Simulation summary

## TaSe<sub>3</sub> (P2<sub>1</sub>/m), Cu at the Ta position (Cu<sub>Ta</sub>) (site 2 of 2), 1 out of 8
r2SCAN results
mean density of states in a window of roughly ±0.4 eV centred on E<sub>F</sub>: 0.190 states/eV per atom

## Mo<sub>5</sub>Ti<sub>3</sub> (Im-3m)
r2SCAN+rVV10 results
mean density of states in a window of roughly ±0.4 eV centred on E<sub>F</sub>: 1.188 states/eV per atom

## IrZr<sub>3</sub>N (Cmcm), Sn at the Zr position (Sn<sub>Zr</sub>) (15-fold site), 1 out of 18
r2SCAN results
mean density of states in a window of roughly ±0.4 eV centred on E<sub>F</sub>: 0.552 states/eV per atom

## cubic perovskite FeBaO<sub>3</sub>, Ge at the Fe position (Ge<sub>Fe</sub>), 1 out of 7
r2SCAN results
mean density of states in a window of roughly ±0.4 eV centred on E<sub>F</sub>: 0.081 states/eV per atom
spin polarization P close to the Fermi level: 32.09 %
total spin magnetic moment of the cell: 24 μB

## Y2Ir4RhB4 (Fmmm)
TPSS results
remark: doubtful: the average over energy may be far from the value at the Fermi level itself, and can even change the other way
mean density of states in a window of roughly ±0.4 eV centred on E<sub>F</sub>: 0.273 states/eV per atom

## CuPd<sub>2</sub>Co<sub>3</sub>Se<sub>8</sub> (R3m), neutral Co on the Se site (Co<sub>Se</sub>) (next to 2 Co, 1 Cu and 1 Pd), 28-atom supercell
PBEsol results
mean density of states in a window of roughly ±0.4 eV centred on E<sub>F</sub>: 0.569 states/eV per atom
spin polarization P close to the Fermi level: -20.52 %
total spin magnetic moment of the cell: 2.513 μB
largest local magnetic moment (spin contribution): 1.879 μB

## cubic Laves phase Co<sub>2</sub>Sc, neutral Sc on the Co site (Sc<sub>Co</sub>), 24-atom supercell
BEEF-vdW results
mean density of states in a window of roughly ±0.4 eV centred on E<sub>F</sub>: 1.132 states/eV per atom
spin polarization P close to the Fermi level: -39.53 %
total spin magnetic moment of the cell: 11.32 μB
largest local magnetic moment (spin contribution): 1.124 μB

## InAgMg<sub>3</sub> (Pm-3m), neutral Ag on the In site (Ag<sub>In</sub>), 30-atom supercell
HSE06 results
mean density of states in a window of roughly ±0.4 eV centred on E<sub>F</sub>: 0.286 states/eV per atom

## Pd2In3 (P-3m1), Pb substituting for In (6-fold site), 11.1% Pb
HSE06 results
mean density of states in a window of roughly ±0.4 eV centred on E<sub>F</sub>: 0.244 states/eV per atom

## Ga<sub>3</sub>Zn<sub>3</sub>Zr<sub>2</sub> (Pmmm), neutral Ga-site vacancy (V<sub>Ga</sub>) (next to 2 Ga, 6 Zn and 4 Zr), 32-atom supercell
OFR2 results
mean density of states in a window of roughly ±0.4 eV centred on E<sub>F</sub>: 0.334 states/eV per atom

## Pt<sub>3</sub>Co (Pmmm), Zn at the Pt position (Zn<sub>Pt</sub>) (next to 4 Co and 8 Pt), doped with 4.17% zinc
r2SCAN results
mean density of states in a window of roughly ±0.4 eV centred on E<sub>F</sub>: 0.914 states/eV per atom
spin polarization P close to the Fermi level: -25.79 %
total spin magnetic moment of the cell: 23.94 μB
largest local magnetic moment (spin contribution): 2.233 μB

## Mn2ZnC (P63/mmc)
r2SCAN results
mean density of states in a window of roughly ±0.4 eV centred on E<sub>F</sub>: 0.404 states/eV per atom
spin polarization P close to the Fermi level: -33.61 %
largest local magnetic moment (spin contribution): 2.567 μB

## Ni<sub>3</sub>Mo (P6<sub>3</sub>/mmc), neutral Mo-site vacancy (V<sub>Mo</sub>), 24-atom supercell
PBEsol results
mean density of states in a window of roughly ±0.4 eV centred on E<sub>F</sub>: 0.872 states/eV per atom

## Ir<sub>5</sub>Fe (Cmmm), neutral Ir-site vacancy (V<sub>Ir</sub>) (site 2 of 3), 48-atom supercell
mBEEF results
mean density of states in a window of roughly ±0.4 eV centred on E<sub>F</sub>: 0.986 states/eV per atom
spin polarization P close to the Fermi level: 2.31 %
total spin magnetic moment of the cell: 0.774 μB
largest local magnetic moment (spin contribution): 3.281 μB

## Al<sub>3</sub>W (Pmm2), neutral W-site vacancy (V<sub>W</sub>), 32-atom supercell
HSE06 results
mean density of states in a window of roughly ±0.4 eV centred on E<sub>F</sub>: 0.207 states/eV per atom

## Nb<sub>2</sub>C (Pbcn), Cr at the Nb position (Cr<sub>Nb</sub>), 1 out of 16
PBEsol results
mean density of states in a window of roughly ±0.4 eV centred on E<sub>F</sub>: 0.514 states/eV per atom

## Al<sub>9</sub>Y<sub>2</sub>Sr (R-3m), neutral Y interstitial (Y<sub>i</sub>), 48-atom supercell
r2SCAN results
mean density of states in a window of roughly ±0.4 eV centred on E<sub>F</sub>: 0.440 states/eV per atom

## Bi<sub>2</sub>ScZrCd<sub>2</sub> (P-4m2)
vdW-DF-cx results
mean density of states in a window of roughly ±0.4 eV centred on E<sub>F</sub>: 0.625 states/eV per atom

## Bi<sub>3</sub>Ca<sub>9</sub>N<sub>2</sub> (P-3m1), neutral C interstitial defect (C<sub>i</sub>), 28-atom supercell
HSE06 results
mean density of states in a window of roughly ±0.4 eV centred on E<sub>F</sub>: 0.025 states/eV per atom

## Ga<sub>4</sub>Pd<sub>3</sub>IrCa<sub>2</sub> (P-4m2), neutral Ir interstitial (Ir<sub>i</sub>), 30-atom supercell
optB88-vdW results
mean density of states in a window of roughly ±0.4 eV centred on E<sub>F</sub>: 0.407 states/eV per atom

## Mg5Si3 (I4/mcm)
HISS results
mean density of states in a window of roughly ±0.4 eV centred on E<sub>F</sub>: 0.256 states/eV per atom

## V2Pt9Ga (P4/mmm), Ni substituting for Pt (site 1 of 4), 5.56% Ni
r2SCAN results
remark: doubtful
mean density of states in a window of roughly ±0.4 eV centred on E<sub>F</sub>: 0.736 states/eV per atom
spin polarization P close to the Fermi level: 51.24 %
total spin magnetic moment of the cell: 3.875 μB
largest local magnetic moment (spin contribution): 1.484 μB

## Cu<sub>2</sub>BaSb<sub>2</sub> (P4/nmm), neutral Ba-site vacancy (V<sub>Ba</sub>), 30-atom supercell
optB88-vdW results
mean density of states in a window of roughly ±0.4 eV centred on E<sub>F</sub>: 0.381 states/eV per atom

## PdTa<sub>2</sub>C (R-3m), neutral Pd-site vacancy (V<sub>Pd</sub>), 28-atom supercell
r2SCAN results
mean density of states in a window of roughly ±0.4 eV centred on E<sub>F</sub>: 0.509 states/eV per atom